Simulation summary

amorphous HfO2 with 6.7 OH per nm², reaction O-H* + Hf(NMe2)4 → O-Hf(NMe2)3* + HNMe2 (Hf(NMe2)4 = tetrakis(dimethylamido)hafnium) at a full inhibitor layer of (3-aminopropyl)triethoxysilane (bound by APTES + H* → SiC7H18NO2* + C2H6O; 1.7 per nm²), less one molecule per cell,, 1.19 nm² cell, gas at 10 Pa | transition-state theory on HSE06-D3(BJ)//r²SCAN+rVV10 (remark: not checked against measurements; one patch of a glass that a learned potential made; the reference layer relaxed to a lower form; with estimated vibrations) | log10 of the net rate per site in s⁻¹, ignoring competing reactions (150 °C): 4.1 | log10 of the net rate per site in s⁻¹, ignoring competing reactions (250 °C): 4.1 | log10 of the net rate per site in s⁻¹, ignoring competing reactions (350 °C): 3.7
bare Cu(111) surface, reaction [C4H9S]* + CoCp(CO)2 → [C4H9S]Co(C5H5)(CO)* + CO (CoCp(CO)2 = dicarbonyl(cyclopentadienyl)cobalt) at a full inhibitor layer of butanethiol (bound by BuSH → C4H9S* + ½ H2; 6.1 per nm²), less one molecule per cell,, 1.48 nm² cell | optB88-vdW//r²SCAN+rVV10 (remark: not checked against measurements; the top may be a constrained point on the way into the layer) | transition-state energy (relative to the separated reactants): 1.57 eV | activation barrier (from the adsorbed state): 2.22 eV
amorphous SiO2 with 4.1×10¹⁴ OH/cm², reaction O-[C3H9Si]* + Mo(MeCp)(CO)2(NO) → O-Mo(CO)2(NO)* + [C3H9Si]MeCp (Mo(MeCp)(CO)2(NO) = dicarbonyl(methylcyclopentadienyl)(nitrosyl)molybdenum) at a full inhibitor layer of (dimethylamino)trimethylsilane (bound by SiMe3(NMe2) + H* → SiC3H9* + C2H7N; 2.8 per nm²), less one molecule per cell,, 1.45 nm² cell, gas at 10 Pa | transition-state theory on optB88-vdW//r²SCAN+rVV10 (remark: not checked against measurements; a higher saddle may lie on the way; an unconfirmed saddle; one patch of a glass that a learned potential made; the slab has a lower form; with estimated vibrations) | log10 of the net rate per site in s⁻¹, ignoring competing reactions (150 °C): -34.8 | log10 of the net rate per site in s⁻¹, ignoring competing reactions (250 °C): -28.4 | log10 of the net rate per site in s⁻¹, ignoring competing reactions (350 °C): -24.0
bare Ru(10-10) surface, bis(ethylcyclopentadienyl)ruthenium adsorbed on a full inhibitor layer of aniline (bound by aniline → C6H6N* + ½ H2; 3.3 per nm²), 0.92 nm² cell | transition-state theory on rev-vdW-DF2//r²SCAN+rVV10 (remark: not checked against measurements; crowded by its periodic images; its electronic state is in doubt; r2SCAN+rVV10's magnetism here may be an artefact; with estimated vibrations) | Arrhenius activation energy of molecular desorption (250 °C): 0.80 eV | log10 of the rate constant of molecular desorption in s⁻¹ (150 °C): 8.7 | log10 of the rate constant of molecular desorption in s⁻¹ (250 °C): 10.5 | log10 of the rate constant of molecular desorption in s⁻¹ (350 °C): 11.7
hydroxylated rutile SnO2(110), with 4.7 terminal OH and 4.7 bridging OH per nm², reaction O-H* + MoO2Cl2 → O-MoO2Cl* + HCl at a full inhibitor layer of (dimethylamino)trimethylsilane (bound by SiMe3(NMe2) + H* → SiC3H9* + C2H7N; 2.3 per nm²), less one molecule per cell,, 1.29 nm² cell, gas at 10 Pa | transition-state theory on rev-vdW-DF2//r²SCAN+rVV10 (remark: not checked against measurements; sensitive to the slab's thickness; with estimated vibrations) | Arrhenius activation energy of the reaction from the adsorbed state (400 °C): 0.64 eV | log10 of the rate constant of the reaction from the adsorbed state in s⁻¹ (400 °C): 8.4 | log10 of the reverse rate constant in s⁻¹ (400 °C): 10.2 | log10 of the reaction probability per collision (400 °C): -4.9
amorphous Al2O3 with 7.2×10¹⁴ OH/cm², reaction C10H23Si* + H2 → C10H24Si + H* at a full inhibitor layer of (dimethylamino)dimethyl(octyl)silane (bound by SiMe2(nOct)(NMe2) + H* → SiC10H23* + C2H7N; 2.7 per nm²), 1.11 nm² cell, gas at 10 Pa | transition-state theory on HSE06-D3(BJ)//r²SCAN+rVV10 (remark: r2SCAN+rVV10 missed its lab check on layers' densities and losses; a lower path may exist; crowded by its periodic images; includes a surface proton's move; one patch of a glass that a learned potential made; other bonds change too; the loss may only thin the layer; the slab has a lower form; with estimated vibrations) | log10 of the net rate per site in s⁻¹, ignoring competing reactions (150 °C): -24.5 | log10 of the net rate per site in s⁻¹, ignoring competing reactions (250 °C): -19.4 | log10 of the net rate per site in s⁻¹, ignoring competing reactions (350 °C): -15.9 | log10 of the net rate per site in s⁻¹, ignoring competing reactions (450 °C): -13.4
bare Si0.5Ge0.5(100), with buckled dimers (p(2×2)) versus amorphous SiO2 with 4.1 OH per nm², initial uptake of Si3H8 with no inhibitor, precursor at 10 Pa | transition-state theory on optB88-vdW//r²SCAN+rVV10 (no better than guessing on published processes) (remark: r2SCAN+rVV10 missed its lab check on sticking probabilities; first steps on ideal surfaces, not a film's selectivity; one patch of a glass that a learned potential made; the slab has a lower form; this approach missed its lab check on selectivity) | log10 of the uptake rate on bare SiGe over that on SiO2 (400 °C): 8.0
pristine (100) surface of TiN, reaction [C11H19O2]* + Mo(CO)6 → [C11H19O2]Mo(CO)5* + CO at a full inhibitor layer of 2,2,6,6-tetramethyl-3,5-heptanedione (enol) (bound by Hthd → C11H19O2* + ½ H2; 1.7 per nm²), 1.78 nm² cell | optB88-vdW//r²SCAN+rVV10 (remark: not checked against measurements) | reaction energy (from the separated reactants to the separated products): 1.29 eV
amorphous WO3 with 4.1 × 10¹⁴ OH/cm² (model of W native oxide), reaction O-[C5H13O2Si]* + MoO2Cl2 → O-MoO2Cl* + [C5H13O2Si]Cl at a full inhibitor layer of trimethoxy(propyl)silane (bound by Si(nPr)(OMe)3 + H* → SiC5H13O2* + CH4O; 2.0 per nm²), 1.46 nm² cell, gas at 10 Pa | transition-state theory on HSE06-D3(BJ)//r²SCAN+rVV10 (remark: not checked against measurements; an unconfirmed saddle; one patch of a glass that a learned potential made; with estimated vibrations) | log10 of the rate constant of the reaction from the adsorbed state in s⁻¹ (400 °C): -0.5
bare Co(0001) surface, reaction Ru(EtCp)2 → C14H17Ru* + H* (by C-H scission; Ru(EtCp)2 = bis(ethylcyclopentadienyl)ruthenium) at a full inhibitor layer of bis(dimethylamino)dimethylsilane (bound by SiMe2(NMe2)2 → SiC6H17N2* + ½ H2; 0.7 per nm²), 1.47 nm² cell, gas at 10 Pa | transition-state theory on rev-vdW-DF2//r²SCAN+rVV10 (remark: not checked against measurements; the inhibitors move aside, over an unknown barrier; with estimated vibrations) | Arrhenius activation energy of the reaction from the adsorbed state (250 °C): 0.15 eV | log10 of the rate constant of the reaction from the adsorbed state in s⁻¹ (250 °C): 11.6
Mo(110) surface covered by half a monolayer of oxygen on triply coordinated sites in a (2×1) pattern, reaction [C4H9S]* + Ru(tmm)(CO)3 → [C4H9S]Ru(tmm)(CO)2* + CO (Ru(tmm)(CO)3 = tricarbonyl(trimethylenemethane)ruthenium) at a full inhibitor layer of butanethiol (bound by BuSH → C4H9S* + ½ H2; 5.0 per nm²), less one molecule per cell,, 1.82 nm² cell, gas at 10 Pa | transition-state theory on rev-vdW-DF2//r²SCAN+rVV10 (remark: not checked against measurements; a higher saddle may lie on the way; an unconfirmed saddle; the reference layer relaxed to a lower form; with estimated vibrations) | Arrhenius activation energy of the reaction from the adsorbed state (250 °C): 2.30 eV | log10 of the rate constant of the reaction from the adsorbed state in s⁻¹ (250 °C): -9.7 | log10 of the reverse rate constant in s⁻¹ (250 °C): 9.0 | log10 of the reaction probability per collision (250 °C): -24.6
bare Ir(111), tetrakis(dimethylamido)hafnium adsorbed on a full inhibitor layer of aniline (bound by aniline → aniline*; 1.3 per nm²), 1.59 nm² cell | optB88-vdW//r²SCAN+rVV10 (remark: not checked against measurements) | molecular adsorption energy (negative if bound): -1.36 eV
amorphous TiO2 with 4.1×10¹⁴ OH/cm², reaction O-[C3H9Si]* + HfCl4 → O-HfCl3* + [C3H9Si]Cl at a full inhibitor layer of (dimethylamino)trimethylsilane (bound by SiMe3(NMe2) + H* → SiC3H9* + C2H7N; 3.4 per nm²), 1.46 nm² cell, gas at 10 Pa | transition-state theory on HSE06-D3(BJ)//r²SCAN+rVV10 (remark: not checked against measurements; from a constrained structure, not a true saddle; includes a rearrangement of the surface; one patch of a glass that a learned potential made; the top may be a constrained point on the way into the layer; with estimated vibrations) | log10 of the reverse rate constant in s⁻¹ (250 °C): 1.2
bare W(110) surface, reaction [C4H9S]* + AlMe3 → Me* + [C4H9S]AlMe2 (AlMe3 = trimethylaluminium) at a full inhibitor layer of butanethiol (bound by BuSH → C4H9S* + ½ H2; 6.1 per nm²), 1.48 nm² cell | r²SCAN+rVV10 (remark: not checked against measurements) | reaction energy (from the separated reactants to the adsorbed products): 1.84 eV
hydroxylated wurtzite ZnO(0001) (5.6 bridging OH/nm²), reaction O-H* + Ru(dmbd)(CO)3 → O-Ru(CO)3(dmbd·H)* (Ru(dmbd)(CO)3 = tricarbonyl(2,3-dimethylbutadiene)ruthenium), 1.08 nm² cell | rev-vdW-DF2//r²SCAN+rVV10 (remark: r2SCAN+rVV10 missed its lab check on barriers; a lower path may exist; a lower, reacted state exists; the polar slab has an unscreened field) | activation barrier (from the adsorbed state): 1.68 eV
clean CoSi2(111) terminated by a Si-Co-Si trilayer, reaction MoO2Cl2 → MoO2Cl* + Cl* at a full inhibitor layer of (dimethylamino)trimethylsilane (bound by SiMe3(NMe2) → SiC5H14N* + H*; 2.7 per nm²), 1.10 nm² cell, gas at 10 Pa | transition-state theory on optB88-vdW//r²SCAN+rVV10 (remark: not checked against measurements; from a constrained structure, not a true saddle; the inhibitors move aside, over an unknown barrier; the top may be a constrained point on the way into the layer; with estimated vibrations) | Arrhenius activation energy of the reaction from the adsorbed state (400 °C): 0.68 eV | log10 of the rate constant of the reaction from the adsorbed state in s⁻¹ (400 °C): 5.7 | log10 of the reverse rate constant in s⁻¹ (400 °C): 2.3 | log10 of the forward rate per site in s⁻¹, ignoring the reverse reaction (400 °C): -2.7
amorphous MoO3 with 4.1 OH per nm² (a model of molybdenum's native oxide), reaction O-H* + Ru(EtCp)2 → O-Ru(EtCp)* + EtCpH (Ru(EtCp)2 = bis(ethylcyclopentadienyl)ruthenium) at a full inhibitor layer of pyridine (bound by pyridine → C5H4N* + H*; 2.0 per nm²), less one molecule per cell,, 1.46 nm² cell | r²SCAN+rVV10 (remark: not checked against measurements; a structure isn't fully relaxed; from a constrained structure, not a true saddle; one patch of a glass that a learned potential made) | transition-state energy (relative to the separated reactants): 0.09 eV | activation barrier (from the adsorbed state): 1.07 eV | shift of the transition-state energy by the inhibitor (inhibited less uninhibited surface, each at its best site): 0.22 eV
bare Pt(111) surface, reaction C4H7O* → C4H6O + H* at a full inhibitor layer of butanal (bound by butanal → C4H7O* + ½ H2; 5.4 per nm²), 1.67 nm² cell | transition-state theory on rev-vdW-DF2//r²SCAN+rVV10 (remark: r2SCAN+rVV10 missed its lab check on layers' densities and losses; the reference surface relaxed to a lower form) | Arrhenius activation energy of the forward reaction (250 °C): 0.91 eV | log10 of the rate constant of the forward reaction in s⁻¹ (250 °C): 4.0 | log10 of the reverse rate constant in s⁻¹ (250 °C): 7.2
bare Ta(110) surface, bis(ethylcyclopentadienyl)ruthenium adsorbed, 1.23 nm² cell | transition-state theory on optB88-vdW//r²SCAN+rVV10 (remark: not checked against measurements; the adsorbed molecule has a nearly broken bond) | Arrhenius activation energy of molecular desorption (250 °C): 3.90 eV | log10 of the rate constant of molecular desorption in s⁻¹ (150 °C): -27.7 | log10 of the rate constant of molecular desorption in s⁻¹ (250 °C): -18.8 | log10 of the rate constant of molecular desorption in s⁻¹ (350 °C): -12.8 | log10 of the rate constant of molecular desorption in s⁻¹ (450 °C): -8.5
a-Si3N4 with an areal density of 4.3 per nm² for NH2 and 4.3 per nm² for NH, Mo(C6H6)2 adsorbed on a full inhibitor layer of acetylacetone (enol) (bound by Hacac + NH2* → C5H7O2* + NH3; 3.4 per nm²), less one molecule per cell,, 1.16 nm² cell | transition-state theory on HSE06-D3(BJ)//r²SCAN+rVV10 (remark: not checked against measurements; a structure isn't fully relaxed; one patch of a glass that a learned potential made; the slab has a lower form; with estimated vibrations) | Arrhenius activation energy of molecular desorption (250 °C): 0.61 eV | log10 of the rate constant of molecular desorption in s⁻¹ (150 °C): 9.2 | log10 of the rate constant of molecular desorption in s⁻¹ (250 °C): 10.6 | log10 of the rate constant of molecular desorption in s⁻¹ (350 °C): 11.5
pristine (100) surface of TiC, reaction Hf(NMe2)4 → C8H23HfN4* + H* (by C-H scission; Hf(NMe2)4 = tetrakis(dimethylamido)hafnium) at a full inhibitor layer of butanethiol (bound by BuSH → C4H9S* + H*; 2.5 per nm²), less one molecule per cell,, 1.21 nm² cell, gas at 10 Pa | transition-state theory on r²SCAN+rVV10 (remark: not checked against measurements; crowded by its periodic images; the product can fall back, so it assumes a further step that takes 1 s; with estimated vibrations) | log10 of the net rate per site in s⁻¹, ignoring competing reactions (150 °C): -26.3 | log10 of the net rate per site in s⁻¹, ignoring competing reactions (250 °C): -21.3 | log10 of the net rate per site in s⁻¹, ignoring competing reactions (350 °C): -19.5
hydroxylated m-ZrO2(-111), bridging OH coverage 4.5 nm⁻², HfCl4 adsorbed on a full inhibitor layer of acetylacetone (enol) (bound by Hacac + OH* → C5H7O2* + H2O; 3.0 per nm²), less one molecule per cell,, 1.33 nm² cell, gas at 10 Pa | transition-state theory on rev-vdW-DF2//r²SCAN+rVV10 (remark: not checked against measurements; the reference layer relaxed to a lower form; with estimated vibrations) | log10 of the equilibrium fractional coverage by the intact molecule, ignoring reactions (250 °C): -0.1
silicon (100)-(2×1) surface in which every dimer carries one NH2 group and one hydrogen atom (NH2 always on the same side of the row), reaction Si-H* + Ru(tmm)(CO)3 → Si-Ru(CO)3(tmm·H)* (Ru(tmm)(CO)3 = tricarbonyl(trimethylenemethane)ruthenium) at a full inhibitor layer of butanethiol (bound by BuSH + NH2* → C4H9S* + NH3; 3.4 per nm²), 1.18 nm² cell | rev-vdW-DF2//r²SCAN+rVV10 (remark: not checked against measurements) | reaction energy (from the separated reactants to the adsorbed products): 0.45 eV
hydrogen-terminated 4H-SiC(0001) surface with one H bonded to each topmost Si, reaction Si-H* + Hf(MeCp)2Me(OMe) → Si-OMe* + HfH(MeCp)2Me (Hf(MeCp)2Me(OMe) = methoxo(methyl)bis(methylcyclopentadienyl)hafnium), 0.98 nm² cell, gas at 10 Pa | transition-state theory on rev-vdW-DF2//r²SCAN+rVV10 (remark: this method missed its lab check on sticking probabilities; a lower path may exist; on the hexagonally stacked one of this polytype's two terraces; with estimated vibrations) | log10 of the rate constant of the reaction from the adsorbed state in s⁻¹ (250 °C): -16.3